First-principles data

When Li substituting for Na in NaC (space group Immm) (1 in 16) is calculated with WC (remark: doubtful: it includes the strain energy of another functional's geometry), the substitution energy is -0.14 eV. We ran HSE06 on Ni$_\text{Rh}$ in IrRh$_2$Co$_4$ (space group C2/m) (1 in 10) (remark: doubtful: it includes the strain energy of another functional's geometry) and found that its substitution energy is -0.04 eV. When C$_\text{As}$ in In$_3$AlN$_3$As (space group Pm) (1 in 4) is calculated with MACE-MPA-0 (machine-learned potential), the substitution energy is 0.99 eV. When Pt$_\text{Au}$ in LaAuZn$_2$Ge (space group I4mm) (1 in 5) is calculated with PBEsol, the substitution energy is -0.56 eV. We ran TM on Pb substituting for Y in orthorhombic LaYO3 (space group Pnma) (1 in 8) (remark: doubtful: it includes the strain energy of another functional's geometry) and found that its substitution energy is 7.24 eV. When Y$_\text{Sn}$ in Cu$_3$Sn (space group P6$_3$/mmc) (1 in 6) is calculated with HSE06 (remark: doubtful: it includes the strain energy of another functional's geometry), the substitution energy is 0.01 eV. When Co$_\text{Ni}$ (site 1 of 2) in CaNi$_4$O$_8$ (space group R$\bar{3}$m) (1 in 8) is calculated with LDA (remark: doubtful: it includes the strain energy of another functional's geometry), the substitution energy is -1.16 eV. We ran r²SCAN+rVV10 on Ga$_\text{Mg}$ in Mg$_2$AgInS$_4$ (space group I$\bar{4}$2m) (1 in 10) and found that its substitution energy is 2.96 eV. When Sr$_\text{La}$ in Ca$_2$LaAl$_9$ (space group R$\bar{3}$m) (1 in 4) is calculated with PBEsol, the substitution energy is 0.81 eV. When W$_\text{Zr}$ (15-fold site) in Zr$_3$Pd$_2$Zn$_7$ (space group C2/m) (1 in 9) is calculated with HSE06, the substitution energy is 1.17 eV. We ran LDA on P$_\text{Se}$ in rocksalt SnSe (1 in 16) (remark: doubtful) and found that its substitution energy is 0.94 eV. When Ni$_\text{Zr}$ in ZrB$_2$ (space group P$\bar{3}$m1) (1 in 18) is calculated with PBEsol, the substitution energy is 4.89 eV. When Ru$_\text{Ir}$ in IrNi$_2$Zn$_4$ (space group I4/mmm) (1 in 4) is calculated with TPSS (remark: doubtful: it includes the strain energy of another functional's geometry), the substitution energy is 0.69 eV. When Cd substituting for Ag in Sr2AgGa3Al4 (space group P-4m2) (1 in 4) is calculated with r²SCAN+SOC, the substitution energy is 0.16 eV. We ran PBEsol on Nb substituting for V (site 1 of 2) in V3Cr5 (space group Cmmm) (1 in 12) and found that its substitution energy is 0.68 eV. We ran r²SCAN on Nb substituting for Zr in Y3Zr2N4 (space group P-3m1) (1 in 8) and found that its substitution energy is 1.61 eV. We ran vdW-DF-cx on Au$_\text{Cu}$ in Nb$_3$Mo$_3$CuAl (space group R3) (1 in 4) (remark: doubtful: it includes the strain energy of another functional's geometry) and found that its substitution energy is -0.64 eV. We ran r²SCAN on Ti$_\text{Nb}$ in NbWCo$_4$ (space group P$\bar{3}$m1) (1 in 6) and found that its substitution energy is -0.31 eV. We ran r²SCAN+D4 on Tl substituting for Hg (site 3 of 4) in CdHg2Te3 (space group Pm) (1 in 8) (remark: doubtful: this method may have relaxed the cell to another structure than the given one) and found that its substitution energy is 0.41 eV. We ran r²SCAN on Mn$_\text{Ag}$ in AgInSe$_2$ (space group R$\bar{3}$m) (1 in 7) and found that its substitution energy is -1.29 eV. We ran HSE06 on C$_\text{N}$ in La$_6$Sn$_2$NO (space group Fm$\bar{3}$m) (1 in 4) and found that its substitution energy is 2.29 eV. When Ag$_\text{Au}$ in LaAuBi (space group P6$_3$/mmc) (1 in 12) is calculated with HSE06, the substitution energy is 0.43 eV. When Si$_\text{P}$ in a sheet of RhPCl$_2$ (1 in 9) is calculated with AM05 (remark: doubtful: it includes the strain energy of another functional's geometry), the substitution energy is 0.97 eV. We ran PBEsol on Zn substituting for Ir in Mo3Ir (space group Pm-3n) (1 in 8) and found that its substitution energy is 0.38 eV.